Calculated properties

Sc2SbBr2 [P-3m1], (0001) surface
functional: PBEsol
E_surf: 0.01 J m-2